With transition-state theory on HSE06-D3(BJ)//r2SCAN+rVV10, we obtain for the reaction Si-H* + Ru(C6H6)(chd) → Si-Ru(chd)(C6H6·H)* (Ru(C6H6)(chd) = (benzene)(1,3-cyclohexadiene)ruthenium) on H-capped silicon (100)-(2×1) surface, one H on each atom of the dimers (1.18 nm² cell, gas at 10 Pa) (remark: r2SCAN+rVV10 missed its lab check on sticking probabilities; a higher saddle may lie on the way; a lower path may exist; an unconfirmed saddle; the product can fall back, so it assumes a further step that takes 1 s) a log10 of the net rate per site in s⁻¹ at 150 °C, ignoring competing reactions of -7.8, a log10 of the net rate per site in s⁻¹ at 250 °C, ignoring competing reactions of -9.2, a log10 of the net rate per site in s⁻¹ at 350 °C, ignoring competing reactions of -10.1 and a log10 of the net rate per site in s⁻¹ at 450 °C, ignoring competing reactions of -10.8.

Calculations on the reaction Mo(PhEt)2 → C16H19Mo* + H* (by C-H scission, on the surface's metal atoms; Mo(PhEt)2 = bis(ethylbenzene)molybdenum) at a full inhibitor layer of bis(dimethylamino)dimethylsilane (bound by SiMe2(NMe2)2 → SiC4H12N* + C2H6N*; 1.1 per nm²), less one molecule per cell, on bare TiN(100) (1.78 nm² cell, gas at 10 Pa) with transition-state theory on optB88-vdW//r2SCAN+rVV10 (remark: not checked against measurements; a structure isn't fully relaxed; from a constrained structure, not a true saddle; with estimated vibrations) yield a log10 of the net rate per site in s⁻¹ at 150 °C, ignoring competing reactions of -1.0, a log10 of the net rate per site in s⁻¹ at 250 °C, ignoring competing reactions of -1.2 and a log10 of the net rate per site in s⁻¹ at 350 °C, ignoring competing reactions of -1.2.